Computed values

In experiments on BaMgF4 (Cmc21), the density is 4.5 g/cm³. When barium magnesium fluoride (space group Cmc21) is calculated with r2SCAN meta-GGA, the mass density is 4.54 g/cc, the energy above the convex hull of competing phases is 4 meV per atom and the cohesive energy Ec is 5.23 eV/atom.
When ErPm3 (space group P63/mmc) is calculated with r2SCAN meta-GGA, the mass density is 7.26 g/cc and the electronic DOS g(EF) is 1.22 per eV per atom.